DFT results

t-PbZr0.5Ti0.5O3(001) (space group P4mm) between Rh-terminated RhAl(001) electrodes in short circuit, 16 cation planes thick, ending in (Zr,Ti)O2 below and PbO above, ordered alloy, CsCl-type RhAl strained to fit the film, abrupt single-domain model, polarized toward the top interface / PBEsol on r²SCAN+rVV10 geometries (remark: the same calculation in HSE06 missed its lab check; the electrode is strained by up to 5.2%) / electron barrier (interface that the polarization points away from): 1.28 eV / electron barrier (interface that the polarization points toward): 0.85 eV / hole barrier (interface that the polarization points away from): 1.12 eV / hole barrier (interface that the polarization points toward): 1.55 eV
tetragonal P4mm PbZr0.5Ti0.5O3(001) ferroelectric capacitor with Ni(001) electrodes under short-circuit boundary conditions, 17-cation-plane film ending in (Zr,Ti)O2, chemically ordered alloy, fcc Ni lattice-matched to the film, atomically abrupt single-domain model / HSE06 band edges on the r²SCAN+rVV10 line-up (remark: this method missed its lab check; carriers spilled into the film in r2SCAN+rVV10, so barriers and fields reflect a pinned band edge, not the interface) / electron barrier (interface that the polarization points away from): 1.75 eV / electron barrier (interface that the polarization points toward): 0.05 eV / hole barrier (interface that the polarization points away from): 1.81 eV / hole barrier (interface that the polarization points toward): 3.50 eV
wurtzite-phase AlN(0001) layer between two palladium (001) contacts held at the same potential, film thickness 8 cation planes, face-centered cubic palladium strained in-plane to match the film, atomically sharp interfaces, single-domain state / TASK on r²SCAN+rVV10 geometries (remark: the same calculation in HSE06 missed its lab check) / electron barrier (interface that the polarization points away from): 4.55 eV / electron barrier (interface that the polarization points toward): 4.01 eV / hole barrier (interface that the polarization points away from): 1.45 eV / hole barrier (interface that the polarization points toward): 1.98 eV
a shorted capacitor of wurtzite Al0.67Sc0.33N (0001) between Ti-ended TiN(111) electrodes, 8 cation planes thick, ordered alloy with zigzag chains of the rarer cation, rock-salt TiN strained to fit the film, single domain, with Al in place of the metal of the electrode's first plane at its top interface, polarized away from the top interface / r²SCAN+rVV10 (remark: the same calculation in HSE06 missed its lab check; the electrode is strained by up to 5.6%; an interface reacted) / electron barrier (interface that the polarization points away from): 0.58 eV / electron barrier (interface that the polarization points toward): 1.72 eV / hole barrier (interface that the polarization points away from): 2.71 eV / hole barrier (interface that the polarization points toward): 1.58 eV
orthorhombic (Pca2_1) HfO2(111) ferroelectric capacitor with Ru(0001) electrodes at zero bias, 6 cation planes thick, hcp Ru strained to fit the film, abrupt single-domain model, polarization counted from cubic fluorite, with 1/2 F added for each outermost cation at its top interface, polarized away from the top interface / PBEsol with a finer k-mesh on r²SCAN+rVV10 geometries (remark: the same calculation in HSE06 missed its lab check) / electron barrier (interface that the polarization points away from): 2.27 eV / electron barrier (interface that the polarization points toward): 2.05 eV / hole barrier (interface that the polarization points away from): 2.08 eV / hole barrier (interface that the polarization points toward): 2.31 eV
shorted capacitor of tetragonal (P42/nmc) Hf0.5Zr0.5O2 (100) between O-ended RuO2(100) electrodes, 8 cation planes thick, ordered alloy, clamped to the polar phase's lattice, pseudocubic indices, fourfold axis in the plane along the polar phase's long axis, rutile RuO2 strained to fit the film, abrupt single-domain model / spin-polarized r²SCAN+rVV10 on geometries relaxed without spin (remark: the same calculation in HSE06 missed its lab check; an electrode reconstructed) / electron barrier (mean of both interfaces): 2.83 eV / hole barrier (mean of both interfaces): 1.96 eV
a shorted capacitor of tetragonal (P4mm) KNbO3 (001) between Pt(001) electrodes, 16 cation planes thick, ending in NbO2 below and KO above, fcc Pt strained to fit the film, abrupt single-domain model, polarized toward the top interface, reached by spontaneous reversal from the opposite polarity / TASK on r²SCAN+rVV10 geometries (remark: the same calculation in HSE06 missed its lab check; a band edge is near the Fermi level in r2SCAN+rVV10, so carriers may spill into the film) / electron barrier (interface that the polarization points away from): 0.18 eV / electron barrier (interface that the polarization points toward): 0.28 eV / hole barrier (interface that the polarization points away from): 2.27 eV / hole barrier (interface that the polarization points toward): 2.17 eV
short-circuited TiN(111)/ZrO2(001)/TiN(111) capacitor with a polar Pca2_1 film and Ti-terminated electrodes, 8 cation planes thick, rock-salt TiN strained to fit the film, abrupt single-domain model, polarization counted from cubic fluorite, with 1/2 O added and 1/2 H added for each outermost cation at its top interface, polarized away from the top interface / HSE06 band edges on the r²SCAN+rVV10 line-up (remark: this method missed its lab check; a band edge is near the Fermi level in r2SCAN+rVV10, so carriers may spill into the film; electrons in the film probably pin an interface's barrier) / electron barrier (interface that the polarization points away from): 1.22 eV / electron barrier (interface that the polarization points toward): 0.63 eV / hole barrier (interface that the polarization points away from): 4.34 eV / hole barrier (interface that the polarization points toward): 4.93 eV
a shorted capacitor of tetragonal (P4mm) BaTiO3 (001) between SrO-ended SrMoO3(001) electrodes, 17 cation planes thick, ending in TiO2, cubic perovskite SrMoO3 strained to fit the film, abrupt single-domain model / PBEsol in Quantum ESPRESSO on r²SCAN+rVV10 geometries (remark: the same calculation in HSE06 missed its lab check; carriers spilled into the film in r2SCAN+rVV10, so barriers and fields reflect a pinned band edge, not the interface) / electron barrier (interface that the polarization points away from): 0.10 eV / electron barrier (interface that the polarization points toward): -0.31 eV / hole barrier (interface that the polarization points away from): 1.72 eV / hole barrier (interface that the polarization points toward): 2.13 eV
a shorted capacitor of polar (Pca21) Hf0.5Zr0.5O2 (001) between O-ended IrO2(100) electrodes, 8 cation planes thick, ordered alloy, rutile IrO2 strained to fit the film, abrupt single-domain model, polarization counted from cubic fluorite, with 1/2 O removed and 1/2 F added for each outermost cation at its top interface, polarized away from the top interface / TASK on r²SCAN+rVV10 geometries (remark: the same calculation in HSE06 missed its lab check) / electron barrier (interface that the polarization points away from): 3.40 eV / electron barrier (interface that the polarization points toward): 2.04 eV / hole barrier (interface that the polarization points away from): 1.92 eV / hole barrier (interface that the polarization points toward): 3.27 eV
a shorted capacitor of polar (Pca21) Hf0.5Zr0.5O2 (111) between Ru(0001) electrodes, 6 cation planes thick, ordered alloy, hcp Ru strained to fit the film, abrupt single-domain model, polarization counted from cubic fluorite, with Sn in place of all the outermost cations at its top interface, polarized toward the top interface / LDA on r²SCAN+rVV10 geometries (remark: the same calculation in HSE06 missed its lab check) / electron barrier (interface that the polarization points away from): 1.52 eV / electron barrier (interface that the polarization points toward): 1.87 eV / hole barrier (interface that the polarization points away from): 2.47 eV / hole barrier (interface that the polarization points toward): 2.13 eV
a shorted capacitor of wurtzite Zn0.67Mg0.33O (0001) between N-ended MoN(0001) electrodes, 8 cation planes thick, ordered alloy with zigzag chains of the rarer cation, NiAs-type MoN strained to fit the film, abrupt single-domain model / HSE06 band edges on the r²SCAN+rVV10 line-up (remark: this method missed its lab check; an electrode reconstructed; carriers spilled into the film in r2SCAN+rVV10, so barriers and fields reflect a pinned band edge, not the interface) / electron barrier (interface that the polarization points away from): 2.64 eV / electron barrier (interface that the polarization points toward): 2.13 eV / hole barrier (interface that the polarization points away from): 0.84 eV / hole barrier (interface that the polarization points toward): 1.34 eV